Q: What does PBEsol give for the band of the antisymmetric deformation of CH3 bonded to Si (6 modes per cell) at the reacting site after the step O-H* + SiMe3(NMe2) → O-SiMe3* + HNMe2 on hydroxylated α-quartz SiO$_2$(0001) with 9.7 geminal Si–OH per nm² (supercell cross-section 1.4 nm²) (remark: such values missed their lab check in r2SCAN+rVV10; the product may have lower forms)?
A: The harmonic vibrational frequency (intensity-weighted average) is 1391 cm^-1.

Task: estimate the rev-vdW-DF2 result for the band of the bend of NH bonded to two Si (the higher in wavenumber of 2 such; one mode per cell) at the reacting site before the step N-MoF5* + NH3 → N-MoF4(NH2)* + HF (earlier: MoF6 binds at N-H and loses F as HF; one surface proton had also moved) on β-Si3N4(0001) with 6.0 NH2 and 6.0 NH per nm² (1.5 nm² cell) (remark: such values missed their lab check in r2SCAN+rVV10).
Answer: harmonic frequency 1202 cm^-1

Q: What does PBEsol give for the band of the antisymmetric C-H stretch of CH2 bonded to C and three Ru (one mode per cell) at the reacting site before the step ZnEt* → Zn* + Et* (earlier: ZnEt2 dissociates at its bond to Et) on clean (0001) surface of ruthenium (supercell cross-section 1.0 nm²) (remark: such values missed their lab check in r2SCAN+rVV10)?
A: The harmonic frequency is 2173 cm^-1.

Q: What does r2SCAN give for Si$_{\mathrm{Ga}}$–Be$_{\mathrm{Ga}}$ in α-GaN (charge 0, Cs symmetry, local vibrational mode: the 9th highest of 9, shared by the defect's Si and Be, in a phonon gap) (remark: its lab check passed, but had no case like this)?
A: The harmonic vibrational frequency is 383 cm^-1, the ω$_{harm}$ (defect ²⁸Si → ³⁰Si) is 379 cm^-1 and the harmonic wavenumber after ¹⁴N → ¹⁵N isotope substitution at an N site 1.76 Å from the defect Si atom is 382 cm^-1.